* Ag5Mg3 [P-4m2, No. 115], NSP calculation: r2SCAN meta-GGA ρ 7.14 g/cm^3, crystal binding energy relative to isolated atoms 2.59 eV atom⁻¹, density of states at the Fermi energy 0.299 per eV per atom
* CaF2 (calcium fluoride) [P-62m, No. 189]: r2SCAN+rVV10 bulk elastic modulus 103 GPa; vs expt.: CaF2 (cubic, Fm-3m): bulk modulus 82.7 GPa (single crystal)
* NiAs-type magnesium sulfide: HSEsol calculated band-gap energy 4.44 eV
* Mn2Ni11O13 [P-1, No. 2]: r2SCAN+U ρ 6.54 g/cm^3, energy above the lowest-energy combination of other phases 10 meV per atom
* TiLi5P3 [Imm2, No. 44]: HSE06 hybrid DFT calculated smallest direct gap 2.38 eV, ρ 1.96 g/cm^3, energy above the lowest-energy combination of other phases 10 meV per atom
* Ba3SiO [R-3, No. 148]: r2SCAN+rVV10 (remark: the magnetic order is undecided) magnetic moment per atom 0.00 μ_B/atom
* Cu15O8 [R-3m, No. 166], (40-41) face: r2SCAN meta-GGA surface energy per unit area 0.71 J/m^2
* Zn4Te3Se [P-43m]: derived from a search for surface states (r2SCAN+rVV10) surface-to-bulk band gap ratio (semilocal DFT) 100 %
* Pd2Ba3 [P6_3/mmc, No. 194]: r2SCAN meta-GGA ρ 5.07 g/cm^3, energy above the lowest-energy combination of other phases 36 meV per atom, crystal binding energy relative to isolated atoms 3.33 eV atom⁻¹, density of states at the Fermi energy 0.37 per eV per atom
* Zn6ZrHf5 [Cmmm, No. 65]: r2SCAN meta-GGA V/N 17.8 A^3/atom
* GaInPdYb [Pnma, No. 62]: r2SCAN meta-GGA bulk elastic modulus 82 GPa
* WTe3O12 [P-1, No. 2]: r2SCANh magnetic moment per atom 0.00 μ_B/atom
* ordered Cu2Te0.5S0.5 [C222_1, No. 20]: r2SCAN+rVV10 ρ 6.87 g/cm^3, energy above the lowest-energy combination of other phases 99 meV per atom, crystal binding energy relative to isolated atoms 3.73 eV atom⁻¹
* Mn2Ce2C3 [C2/m, No. 12], (001) face, NSP calculation: DFT (PBEsol) surface energy per unit area 1.39 J/m^2
* HfAl2NiO6 [R3, No. 146]: r2SCAN+U ΔE_f -3.05 eV atom⁻¹
* PdOsRe3Ti5 [P4mm, No. 99]: r2SCAN meta-GGA V/N 15.0 A^3/atom
* Ir5Mn3 [Cmmm, No. 65], (221) face: r2SCAN meta-GGA (remark: on (221), O next to Ir and Mn, H to Ir) r2SCAN dissociative adsorption energy of H2O (adjacent fragments) -1.24 eV
* Mo8CuNa15O32 [R-3m, No. 166]: HSE06 hybrid DFT calculated band-gap energy 3.20 eV
* Sn4Zr5N3 [P-3m1, No. 164]: r2SCAN meta-GGA magnetic moment per atom 0.00 μ_B/atom
* Ag6AuSc5Se12O48 [C2/m, No. 12]: HSE06 hybrid DFT calculated band-gap energy 1.61 eV
* AlGaBaSe4 [I222, No. 23]: HSEsol magnetic moment per atom 0.00 μ_B/atom
* Mn3N [Cmmm, No. 65]: r2SCAN meta-GGA V/N 12.2 A^3/atom
* TcBTeO8 [C222_1, No. 20]: r2SCAN+rVV10 V/N 14.3 A^3/atom
* Si3As4Te12 [I-43d, No. 220]: r2SCAN+rVV10 ρ 3.95 g/cm^3, energy above the lowest-energy combination of other phases 120 meV per atom, crystal binding energy relative to isolated atoms 2.91 eV atom⁻¹
* Ti2PtSr3O9 [P-3c1, No. 165], substitutional Na on the Sr site: r2SCAN, against HSE06's band edges dopant acceptor level above the VBM 0.39 eV, min(E_T − E_V, E_C − E_T) for the deepest defect level 0.39 eV
* Co2TaAl [P63/mmc]: r2SCAN, from the Fermi surface direction-averaged plasma frequency 0.78 eV
* HgNa2Te [Fm-3m, No. 225], (210) face: r2SCAN+rVV10 surface energy per unit area 0.40 J/m^2
* Zn2Sb3I [C2/c, No. 15]: r2SCAN+rVV10 bulk elastic modulus 38 GPa
* TlBr2Cl [Pnna, No. 52]: r2SCAN+rVV10 ρ 5.56 g/cm^3, energy above the lowest-energy combination of other phases 11 meV per atom, crystal binding energy relative to isolated atoms 2.34 eV atom⁻¹
* scheelite-type yttrium orthovanadate: HSE06 hybrid DFT calculated band-gap energy 4.53 eV; vs expt.: YVO4 (I41/amd): band gap 3.8 eV
* SnTiO4 [P2/c, No. 13]: r2SCAN+rVV10 shear modulus G 98 GPa, elastic modulus 256 GPa
* Al3NiSi2O10 [P-1, No. 2]: r2SCAN meta-GGA shear modulus G 113 GPa, elastic modulus 282 GPa